DFT results

formula & space group & system & theory & remark & mean electron effective mass [m_e] \\
\hline
CsK2CdF5 & Immm & - & PBEsol & - & 0.53 \\
SrBiO2Cl & P21/m & - & TM & - & 0.91 \\
Hf2TiSiC4 & P3m1 & - & PBEsol & - & 0.48 \\
CaPb4TeSe4 & I4/m & - & SG4 & - & 0.19 \\
C2N2H5Cl & Cmc21 & sheet, 3 layers & HISS & - & 2.74 \\
SnTe & Pnma & - & r2SCAN+rVV10 & doubtful: the gap is so narrow that the bands may be inverted & 0.18 \\
Al5Ga3P4As4 & Cm & - & r2SCAN+D4 & - & 0.24 \\
FrLi2As & Pmmn & - & r2SCAN & - & 0.19 \\
NaLi3Mn2Br4Cl4 & Pm & - & PBEsol & doubtful & 1.82 \\
Sr5Se4Te & I4/m & - & BEEF-vdW & doubtful & 0.40 \\
Be2Ge2PSb3 & C2 & - & HSE06 & - & 0.28 \\
InSbTe3 & Pnma & sheet, 3 layers & r2SCAN+D3(BJ) & - & 0.36 \\